The reaction HfCp2Cl2 → Hf(C5H5)2Cl* + Cl* (HfCp2Cl2 = dichlorobis(cyclopentadienyl)hafnium) at a full inhibitor layer of aniline (bound by aniline → C6H6N* + ½ H2; 2.0 per nm²), less one molecule per cell, on bare W(110) (1.48 nm² cell, gas at 10 Pa) was studied in transition-state theory on r2SCAN+rVV10 (remark: not checked against measurements; the product can fall back, so it assumes a further step that takes 1 s; with estimated vibrations), where its log₁₀ of the net reaction rate per surface site (s⁻¹) at 150 °C, side reactions ignored equals 3.4, its log₁₀ of the net reaction rate per surface site (s⁻¹) at 250 °C, side reactions ignored equals 2.8 and its log₁₀ of the net reaction rate per surface site (s⁻¹) at 350 °C, side reactions ignored equals 1.8. The reaction HfCpCl3 → C5H4Cl3Hf* + H* (by C-H scission; HfCpCl3 = trichloro(cyclopentadienyl)hafnium) on clean molybdenum (110) surface (at a gas pressure of 10 Pa, in a 1.12 nm² simulation cell) was studied in transition-state theory on optB88-vdW//r2SCAN+rVV10 (remark: r2SCAN+rVV10 missed its lab check on sticking probabilities; a lower path may exist; assumes that the H is carried off; other bonds change too; the adsorbed molecule has a nearly broken bond; with estimated vibrations), where its log₁₀ of the net reaction rate per surface site (s⁻¹) at 150 °C, side reactions ignored equals 4.1, its log₁₀ of the net reaction rate per surface site (s⁻¹) at 250 °C, side reactions ignored equals 4.1, its log₁₀ of the net reaction rate per surface site (s⁻¹) at 350 °C, side reactions ignored equals 4.1 and its log₁₀ of the net reaction rate per surface site (s⁻¹) at 450 °C, side reactions ignored equals 4.0. The reaction H2 → H* + H* on bare C54-TiSi2(001) (1.57 nm² cell, gas at 10 Pa) was studied in transition-state theory on rev-vdW-DF2//r2SCAN+rVV10 (remark: r2SCAN+rVV10 missed its lab check on barriers; assumes that the H is carried off; the slab has a lower form), where its log₁₀ of the net reaction rate per surface site (s⁻¹) at 150 °C, side reactions ignored equals 2.8, its log₁₀ of the net reaction rate per surface site (s⁻¹) at 250 °C, side reactions ignored equals 2.8, its log₁₀ of the net reaction rate per surface site (s⁻¹) at 350 °C, side reactions ignored equals 2.8 and its log₁₀ of the net reaction rate per surface site (s⁻¹) at 450 °C, side reactions ignored equals 2.8. The reaction [C2H3O2]* + Ru(tmm)(CO)3 → [C2H3O2]Ru(tmm)(CO)2* + CO (Ru(tmm)(CO)3 = tricarbonyl(trimethylenemethane)ruthenium) at a full inhibitor layer of acetic acid (bound by AcOH + NH2* → C2H3O2* + NH3; 4.3 per nm²) on a-Si3N4 with 4.3 NH2/nm² and 4.3 NH/nm² (at a gas pressure of 10 Pa, in a 1.16 nm² simulation cell) was studied in transition-state theory on optB88-vdW//r2SCAN+rVV10 (remark: not checked against measurements; an unconfirmed saddle; its edge-sharing tetrahedra may be unusually reactive; one patch of a glass that a learned potential made; the slab has a lower form; with estimated vibrations), where its log₁₀ of the net reaction rate per surface site (s⁻¹) at 150 °C, side reactions ignored equals -13.4, its log₁₀ of the net reaction rate per surface site (s⁻¹) at 250 °C, side reactions ignored equals -10.9 and its log₁₀ of the net reaction rate per surface site (s⁻¹) at 350 °C, side reactions ignored equals -9.1. The reaction Hf(NMe2)4 → Hf(NMe2)3* + NMe2* (Hf(NMe2)4 = tetrakis(dimethylamido)hafnium) at a full inhibitor layer of (dimethylamino)trimethylsilane (bound by SiMe3(NMe2) + H* → SiC3H9* + C2H7N; 2.7 per nm²), less one molecule per cell, on amorphous MoO3 with an OH density of 4.1 nm⁻², as a model of native Mo oxide (at a gas pressure of 10 Pa, in a 1.46 nm² simulation cell) was studied in transition-state theory on HSE06-D3(BJ)//r2SCAN+rVV10 (remark: not checked against measurements; from a constrained structure, not a true saddle; one patch of a glass that a learned potential made; the product can fall back, so it assumes a further step that takes 1 s; with estimated vibrations), where its log₁₀ of the net reaction rate per surface site (s⁻¹) at 150 °C, side reactions ignored equals -11.1, its log₁₀ of the net reaction rate per surface site (s⁻¹) at 250 °C, side reactions ignored equals -11.2 and its log₁₀ of the net reaction rate per surface site (s⁻¹) at 350 °C, side reactions ignored equals -11.9. Within transition-state theory on ωB97M-V//r2SCAN+rVV10, the reaction Ru(dmbd)(CO)3 → Ru(dmbd)(CO)2* + CO (Ru(dmbd)(CO)3 = tricarbonyl(2,3-dimethylbutadiene)ruthenium) at a full inhibitor layer of (dimethylamino)trimethylsilane (bound by SiMe3(NMe2) + H* → SiC3H9* + C2H7N; 2.8 per nm²), less one molecule per cell, on amorphous SiO2 with 4.1 OH per 100 Å² of surface (at a gas pressure of 10 Pa, in a 1.45 nm² simulation cell) (remark: not checked against measurements; a spectator ligand has slipped on or left its metal; from a constrained structure, not a true saddle; one patch of a glass that a learned potential made; the constraint may raise the top; the slab has a lower form; the true top may be higher; with estimated vibrations) is found to have a log₁₀ of the net reaction rate per surface site (s⁻¹) at 150 °C, side reactions ignored of -27.9, a log₁₀ of the net reaction rate per surface site (s⁻¹) at 250 °C, side reactions ignored of -23.2 and a log₁₀ of the net reaction rate per surface site (s⁻¹) at 350 °C, side reactions ignored of -20.0. Within transition-state theory on HSE06-D3(BJ)//r2SCAN+rVV10, the reaction O-H* + Mo(MeCp)(CO)2(NO) → O-Mo(CO)2(NO)* + MeCpH (Mo(MeCp)(CO)2(NO) = dicarbonyl(methylcyclopentadienyl)(nitrosyl)molybdenum) on OH-covered Cu2O(100) (5.6 bridging OH per nm²), a model for native Cu oxide (at a gas pressure of 10 Pa, in a 1.43 nm² simulation cell) (remark: r2SCAN+rVV10 missed its lab check on sticking probabilities) is found to have a log₁₀ of the net reaction rate per surface site (s⁻¹) at 150 °C, side reactions ignored of -5.5, a log₁₀ of the net reaction rate per surface site (s⁻¹) at 250 °C, side reactions ignored of -4.8, a log₁₀ of the net reaction rate per surface site (s⁻¹) at 350 °C, side reactions ignored of -4.3 and a log₁₀ of the net reaction rate per surface site (s⁻¹) at 450 °C, side reactions ignored of -3.9. The reaction O-H* + MoOCl4 → O-MoOCl3* + HCl on amorphous TiO2 with 4.1 OH per nm² (1.46 nm² cell, gas at 10 Pa) was studied in transition-state theory on rev-vdW-DF2//r2SCAN+rVV10 (remark: this method missed its lab check on sticking probabilities; a lower path may exist; one patch of a glass that a learned potential made; with estimated vibrations), where its log₁₀ of the net reaction rate per surface site (s⁻¹) at 150 °C, side reactions ignored equals 4.0, its log₁₀ of the net reaction rate per surface site (s⁻¹) at 250 °C, side reactions ignored equals 3.3, its log₁₀ of the net reaction rate per surface site (s⁻¹) at 350 °C, side reactions ignored equals 2.6 and its log₁₀ of the net reaction rate per surface site (s⁻¹) at 450 °C, side reactions ignored equals 2.1. Within transition-state theory on ωB97M-V//r2SCAN+rVV10, the reaction O-[C4H12NSi]* + Hf(MeCp)2Me2 → O-Hf(MeCp)2Me* + [C4H12NSi]Me (Hf(MeCp)2Me2 = dimethylbis(methylcyclopentadienyl)hafnium) at a full inhibitor layer of bis(dimethylamino)dimethylsilane (bound by SiMe2(NMe2)2 + H* → SiC4H12N* + C2H7N; 1.7 per nm²), less one molecule per cell, on amorphous HfO2 with 6.7 OH per 100 Å² of surface (at a gas pressure of 10 Pa, in a 1.19 nm² simulation cell) (remark: not checked against measurements; an unconfirmed saddle; one patch of a glass that a learned potential made; other bonds change too; with estimated vibrations) is found to have a log₁₀ of the net reaction rate per surface site (s⁻¹) at 150 °C, side reactions ignored of -23.2, a log₁₀ of the net reaction rate per surface site (s⁻¹) at 250 °C, side reactions ignored of -18.0 and a log₁₀ of the net reaction rate per surface site (s⁻¹) at 350 °C, side reactions ignored of -15.6. Within transition-state theory on r2SCAN+rVV10, the reaction O-[C6H11]* + Ru(EtCp)2 → O-Ru(EtCp)* + [C6H11]EtCp* (Ru(EtCp)2 = bis(ethylcyclopentadienyl)ruthenium) at a full inhibitor layer of 3-hexyne (bound by hexyne + H* → C6H11*; 3.0 per nm²) on hydroxylated monoclinic ZrO2(-111) with 4.5 bridging OH nm⁻² (at a gas pressure of 10 Pa, in a 1.33 nm² simulation cell) (remark: not checked against measurements; from a constrained structure, not a true saddle; the final products' energy is unknown; with estimated vibrations) is found to have a log₁₀ of the net reaction rate per surface site (s⁻¹) at 150 °C, side reactions ignored of -91.4, a log₁₀ of the net reaction rate per surface site (s⁻¹) at 250 °C, side reactions ignored of -74.3 and a log₁₀ of the net reaction rate per surface site (s⁻¹) at 350 °C, side reactions ignored of -62.7. Within transition-state theory on ωB97M-V//r2SCAN+rVV10, the reaction C5HF6O2* + H* → Hhfac at a full inhibitor layer of hexafluoroacetylacetone (enol) (bound by Hhfac + OH* → C5HO2F6* + H2O; 2.7 per nm²) on amorphous Al2O3 with 7.2 OH per 100 Å² of surface (simulation cell cross-section 1.11 nm²) (remark: r2SCAN+rVV10 missed its lab check on layers' densities and losses; one patch of a glass that a learned potential made; the loss may only thin the layer; the slab has a lower form) is found to have a log₁₀ of the net reaction rate per surface site (s⁻¹) at 150 °C, side reactions ignored of -4.2, a log₁₀ of the net reaction rate per surface site (s⁻¹) at 250 °C, side reactions ignored of 0.2, a log₁₀ of the net reaction rate per surface site (s⁻¹) at 350 °C, side reactions ignored of 3.2 and a log₁₀ of the net reaction rate per surface site (s⁻¹) at 450 °C, side reactions ignored of 5.2. Within transition-state theory on optB88-vdW//r2SCAN+rVV10, the reaction Si-H* + SiMe3(NMe2) → Si-NMe2* + SiHMe3 (SiMe3(NMe2) = (dimethylamino)trimethylsilane) on 4H-SiC(0001), with one H on each top Si atom (0.98 nm² cell, gas at 10 Pa) (remark: r2SCAN+rVV10 missed its lab check on sticking probabilities; on the hexagonally stacked one of this polytype's two terraces; with estimated vibrations) is found to have a log₁₀ of the net reaction rate per surface site (s⁻¹) at 150 °C, side reactions ignored of -38.6, a log₁₀ of the net reaction rate per surface site (s⁻¹) at 250 °C, side reactions ignored of -31.7, a log₁₀ of the net reaction rate per surface site (s⁻¹) at 350 °C, side reactions ignored of -27.0 and a log₁₀ of the net reaction rate per surface site (s⁻¹) at 450 °C, side reactions ignored of -23.6. Within transition-state theory on ωB97M-V//r2SCAN+rVV10, the reaction N-H* + Mo(NtBu)2(NMe2)2 → N-Mo(NtBu)(NHtBu)(NMe2)2* (Mo(NtBu)2(NMe2)2 = bis(tert-butylimido)bis(dimethylamido)molybdenum) on AlN(0001) slab in which three of every four top aluminum atoms carry NH2 and the fourth carries NH3 (at a gas pressure of 10 Pa, in a 1.00 nm² simulation cell) (remark: r2SCAN+rVV10 missed its lab check on sticking probabilities; a lower path may exist; crowded by its periodic images; the polar slab has an unscreened field; the product can fall back, so it assumes a further step that takes 1 s; the saddle may be that of another motion; with estimated vibrations) is found to have a log₁₀ of the net reaction rate per surface site (s⁻¹) at 150 °C, side reactions ignored of -27.3, a log₁₀ of the net reaction rate per surface site (s⁻¹) at 250 °C, side reactions ignored of -25.8, a log₁₀ of the net reaction rate per surface site (s⁻¹) at 350 °C, side reactions ignored of -24.7 and a log₁₀ of the net reaction rate per surface site (s⁻¹) at 450 °C, side reactions ignored of -23.9. The reaction Ru(chd)(CO)3 → Ru(chd)(CO)2* + CO* (Ru(chd)(CO)3 = tricarbonyl(1,3-cyclohexadiene)ruthenium) at a full inhibitor layer of aniline (bound by aniline → C6H6N* + ½ H2; 1.9 per nm²) on bare Ru(0001) (1.57 nm² cell, gas at 10 Pa) was studied in transition-state theory on optB88-vdW//r2SCAN+rVV10 (remark: not checked against measurements; from a constrained structure, not a true saddle; with estimated vibrations), where its log₁₀ of the net reaction rate per surface site (s⁻¹) at 150 °C, side reactions ignored equals 4.2, its log₁₀ of the net reaction rate per surface site (s⁻¹) at 250 °C, side reactions ignored equals 4.2 and its log₁₀ of the net reaction rate per surface site (s⁻¹) at 350 °C, side reactions ignored equals 4.1. Within transition-state theory on rev-vdW-DF2//r2SCAN+rVV10, the reaction [C4H9S]* + HfCl4 → Cl* + [C4H9S]HfCl3 at a full inhibitor layer of butanethiol (bound by BuSH → C4H9S* + ½ H2; 6.1 per nm²), less one molecule per cell, on clean cobalt (0001) surface (at a gas pressure of 10 Pa, in a 1.47 nm² simulation cell) (remark: not checked against measurements; from a constrained structure, not a true saddle; the products lie above the transition state; the separated products may be too high; the top may be a constrained point on the way into the layer; with estimated vibrations) is found to have a log₁₀ of the net reaction rate per surface site (s⁻¹) at 150 °C, side reactions ignored of -10.4, a log₁₀ of the net reaction rate per surface site (s⁻¹) at 250 °C, side reactions ignored of -7.2 and a log₁₀ of the net reaction rate per surface site (s⁻¹) at 350 °C, side reactions ignored of -5.1. Within transition-state theory on rev-vdW-DF2//r2SCAN+rVV10, the reaction O-H* + MoCl5 → O-MoCl4* + HCl at a full inhibitor layer of (dimethylamino)trimethylsilane (bound by SiMe3(NMe2) + H* → SiC3H9* + C2H7N; 2.7 per nm²), less one molecule per cell, on amorphous WO3 with 4.1 OH/nm² (model of the native oxide on W) (at a gas pressure of 10 Pa, in a 1.46 nm² simulation cell) (remark: not checked against measurements; a product has no bond to the surface, and might desorb; a surface atom is drawn up, over an unknown barrier; from a constrained structure, not a true saddle; may be too low, as electrons probably enter the slab's coarsely sampled conduction band; one patch of a glass that a learned potential made; with estimated vibrations) is found to have a log₁₀ of the net reaction rate per surface site (s⁻¹) at 250 °C, side reactions ignored of -8.3, a log₁₀ of the net reaction rate per surface site (s⁻¹) at 400 °C, side reactions ignored of -6.5 and a log₁₀ of the net reaction rate per surface site (s⁻¹) at 550 °C, side reactions ignored of -5.4. The reaction Ru(tmm)(CO)3 → C7H5O3Ru* + H* (by C-H scission; Ru(tmm)(CO)3 = tricarbonyl(trimethylenemethane)ruthenium) at a full inhibitor layer of acetic acid (bound by AcOH + OH* → C2H3O2* + H2O; 5.7 per nm²) on (0001) surface of wurtzite CoO bearing 5.7 bridging OH groups per square nanometre, representing cobalt native oxide (at a gas pressure of 10 Pa, in a 1.40 nm² simulation cell) was studied in transition-state theory on r2SCAN+rVV10 (remark: not checked against measurements; from a constrained structure, not a true saddle; the final products' energy is unknown; with estimated vibrations), where its log₁₀ of the net reaction rate per surface site (s⁻¹) at 150 °C, side reactions ignored equals -31.3, its log₁₀ of the net reaction rate per surface site (s⁻¹) at 250 °C, side reactions ignored equals -25.5 and its log₁₀ of the net reaction rate per surface site (s⁻¹) at 350 °C, side reactions ignored equals -21.5. The reaction aniline → NHPh* + H* (by N-H scission, opening one of the surface's Si-Si bonds) on H-terminated Si(110) (one H per top-layer Si atom) (at a gas pressure of 10 Pa, in a 1.25 nm² simulation cell) was studied in transition-state theory on rev-vdW-DF2//r2SCAN+rVV10 (remark: this method missed its lab check on sticking probabilities; the product can fall back, so it assumes a further step that takes 1 s), where its log₁₀ of the net reaction rate per surface site (s⁻¹) at 150 °C, side reactions ignored equals -12.9, its log₁₀ of the net reaction rate per surface site (s⁻¹) at 250 °C, side reactions ignored equals -12.5, its log₁₀ of the net reaction rate per surface site (s⁻¹) at 350 °C, side reactions ignored equals -12.6 and its log₁₀ of the net reaction rate per surface site (s⁻¹) at 450 °C, side reactions ignored equals -12.6. The reaction [C4H9O3P]H* + RuCp2 → [C4H9O3P]Ru(C5H5)* + CpH (RuCp2 = bis(cyclopentadienyl)ruthenium) at a full inhibitor layer of butylphosphonic acid (bound by BuPO3H2 → PC4H10O3* + ½ H2; 5.4 per nm²), less one molecule per cell, on clean copper (111) surface (at a gas pressure of 10 Pa, in a 1.48 nm² simulation cell) was studied in transition-state theory on rev-vdW-DF2//r2SCAN+rVV10 (remark: not checked against measurements; a higher saddle may lie on the way; from a constrained structure, not a true saddle; the product can fall back, so it assumes a further step that takes 1 s; the reference layer relaxed to a lower form; with estimated vibrations), where its log₁₀ of the net reaction rate per surface site (s⁻¹) at 150 °C, side reactions ignored equals -37.6, its log₁₀ of the net reaction rate per surface site (s⁻¹) at 250 °C, side reactions ignored equals -30.1 and its log₁₀ of the net reaction rate per surface site (s⁻¹) at 350 °C, side reactions ignored equals -24.8. The reaction OH* + BuPO3H2 → O2P(OH)Bu* + H2O (BuPO3H2 = butylphosphonic acid) on TiN(111) + 1 ML O (next-layer N sites) + 1/3 ML H (on O) (at a gas pressure of 10 Pa, in a 0.93 nm² simulation cell) was studied in transition-state theory on rev-vdW-DF2//r2SCAN+rVV10 (remark: this method missed its lab check on sticking probabilities; from a constrained structure, not a true saddle; with estimated vibrations), where its log₁₀ of the net reaction rate per surface site (s⁻¹) at 150 °C, side reactions ignored equals -18.6, its log₁₀ of the net reaction rate per surface site (s⁻¹) at 250 °C, side reactions ignored equals -14.0, its log₁₀ of the net reaction rate per surface site (s⁻¹) at 350 °C, side reactions ignored equals -12.5 and its log₁₀ of the net reaction rate per surface site (s⁻¹) at 450 °C, side reactions ignored equals -11.3. The reaction N-H* + HfCp(NMe2)3 → N-Hf(C5H5)(NMe2)2* + HNMe2 (HfCp(NMe2)3 = (cyclopentadienyl)tris(dimethylamido)hafnium) on a-Si2N2O with NH2, OH and NH surface densities of 1.7, 3.4 and 3.4 nm⁻² (at a gas pressure of 10 Pa, in a 1.18 nm² simulation cell) was studied in transition-state theory on rev-vdW-DF2//r2SCAN+rVV10 (remark: this method missed its lab check on sticking probabilities; a lower path may exist; its edge-sharing tetrahedra may be unusually reactive; one patch of a glass that a learned potential made; the slab has a lower form; with estimated vibrations), where its log₁₀ of the net reaction rate per surface site (s⁻¹) at 150 °C, side reactions ignored equals -0.8, its log₁₀ of the net reaction rate per surface site (s⁻¹) at 250 °C, side reactions ignored equals -1.2, its log₁₀ of the net reaction rate per surface site (s⁻¹) at 350 °C, side reactions ignored equals -1.5 and its log₁₀ of the net reaction rate per surface site (s⁻¹) at 450 °C, side reactions ignored equals -1.7. Within transition-state theory on rev-vdW-DF2//r2SCAN+rVV10, the reaction Ru(dmbd)(CO)3 → Ru(CO)3* + dmbd* (Ru(dmbd)(CO)3 = tricarbonyl(2,3-dimethylbutadiene)ruthenium) on bare Pt(111) (1.07 nm² cell, gas at 10 Pa) (remark: this method missed its lab check on sticking probabilities; its electronic state is in doubt; no saddle was found; the adsorbed molecule has a nearly broken bond; the product can fall back, so it assumes a further step that takes 1 s; with estimated vibrations) is found to have a log₁₀ of the net reaction rate per surface site (s⁻¹) at 150 °C, side reactions ignored of -11.6, a log₁₀ of the net reaction rate per surface site (s⁻¹) at 250 °C, side reactions ignored of -9.3, a log₁₀ of the net reaction rate per surface site (s⁻¹) at 350 °C, side reactions ignored of -7.8 and a log₁₀ of the net reaction rate per surface site (s⁻¹) at 450 °C, side reactions ignored of -6.8.